Simulation summary

compound	system	functional	remark	result
a-SiO2 (4.1 OH/nm²)	Mo(C6H6)2 adsorbed on a full inhibitor layer of (dimethylamino)trimethylsilane (bound by SiMe3(NMe2) + H* → SiC3H9* + C2H7N; 2.8 per nm²), less one molecule per cell,, supercell area of 1.45 nm²	r²SCAN+rVV10	not checked against measurements; a structure isn't fully relaxed; one patch of a glass that a learned potential made; the slab has a lower form	molecular ΔE_ads (negative for binding) -0.71 eV
amorphous phase of In-Ga-Zn-O with 3:1:1 cation stoichiometry	O atom (bonded to 3 In and 1 Ga; 2.88 Å from the defect) at interstitial H (charge +1; as a hydroxyl; nearest metals In at 2.4 Å, In at 2.5 Å, In at 2.6 Å, Ga at 3.1 Å and In at 3.1 Å)	LAK on r²SCAN geometries	such values missed their lab check; a learned potential made the glass	oxygen-17 quadrupolar coupling C_Q -3.09 MHz
[TiF5(OH)]²⁻(aq) + HF(aq) ⇌ [TiF6]²⁻(aq) + H2O	-	PBE0-D3(BJ)/SMD//B3LYP-D4 with no outer waters	not checked against measurements, and ωB97M-V/SMD's mean absolute error on binding constants is 8.1 log units	base-10 logarithm of the equilibrium constant at 25 °C 11.0
bare tungsten(110)	reaction Ru(tmm)(CO)3 → C7H5O3Ru* + H* (by C-H scission; Ru(tmm)(CO)3 = tricarbonyl(trimethylenemethane)ruthenium) at a full inhibitor layer of (dimethylamino)trimethylsilane (bound by SiMe3(NMe2) → SiC5H14N* + ½ H2; 2.0 per nm²), less one molecule per cell,, supercell area 1.48 nm², p_gas = 10 Pa	transition-state theory on rev-vdW-DF2//r²SCAN+rVV10	not checked against measurements; with estimated vibrations	log10 of the forward rate constant from the adsorbed state (s⁻¹) at 250 °C 8.7
[Cr(NH3)(H2O)5]³⁺(aq)	octahedral, S = 3/2	B3LYP-D4/C-PCM with 12 explicit outer waters	-	average Cr–NH3 bond length 2.066 Å; mean bond length ⟨Cr–O_w⟩ 2.003 Å; number of solute–outer water hydrogen bonds with the solute as donor 11; total number of HBs accepted from the outer solvating waters 0.00
HfAl2O5 glass	reaction Hf-O + H2O → Hf-OH + H-O of one molecule with one Hf-O bond, one typical site with d(Hf–O) = 2 Å, CN(attacked Hf) = 7 O, CN(leaving O) = 1 Al + 2 Hf, angles at O = 103° and 121° to this bond	rev-vdW-DF2 on r²SCAN+rVV10 geometries	the same calculation in r2SCAN+rVV10 missed its lab check on reaction energies; a learned potential made the glass; other bonds change too; the search is unsure in glasses with a metal; the attacked bond doesn't fully break	reaction energy relative to the gas-phase molecule and the pristine glass (negative = exothermic) 0.15 eV
Si dangling bond (backed by three O) with added S near the interface of SiO2 on Si(001)	3.1 Å deep in a-SiO2, measured from interface 1	TASK	one site in one model; shallow levels aren't counted; a lower structure may be missing	single stable charge state over the full range of E_F in the Si gap -1 e
isolated neutral As–Br atom pair	lowest-energy state found, μ > 0 for Br(δ+) polarity	scalar-relativistic r²SCAN	-	μ(R = 2 Å) 0.38 D; μ(R = 2.2 Å) -0.51 D
amorphous phase of In-Ga-Zn-O with 4:2:3 cation stoichiometry	O atom (bonded to 1 In and 2 Ga; 2.56 Å from the defect) at an O vacancy holding one H (charge -1; as H on metal; the missing O was bonded to 3 In; nearest metals In at 1.7 Å, In at 2.1 Å, In at 2.3 Å, Ga at 3.0 Å and Zn at 3.1 Å)	LAK on r²SCAN geometries	such values missed their lab check; a learned potential made the glass; it may ionize in a larger cell; metals trap two of the electrons, and in HSE06 such forms are almost never as stable as charge +1	oxygen-17 quadrupolar coupling C_Q 4.29 MHz
gas-phase ion-pair formation e⁻ + ZnEt2(NHMe2) → ZnEt(NHMe2)⁺ + C2H5⁻ + e⁻	-	PBE0-D3(BJ)//ωB97X-D3(BJ)	not checked against measurements	0 K thermochemical threshold energy 7.87 eV
perovskite-structured LaScO3	(110) film coherently strained by 0% in plane, P-1, pseudocubic frame with a ≤ b, monodomain at 0 K and fixed strain	GGA-PBEsol	not checked against measurements	average total (electronic + ionic) dielectric constant 31.8; static dielectric constant ε_s normal to the film plane 32.1; static κ along the a axis 32.9; static permittivity ε_b 31.4; ε_c(0) 31.1
gas-phase dissociative electron attachment e⁻ + Rh(MeCp)(CO) → Rh(CO)⁻ + MeCp	-	PBE0-D3(BJ)//ωB97X-D3(BJ)	not checked against measurements; a ground state's spin is unsure	0 K thermochemical threshold energy 1.72 eV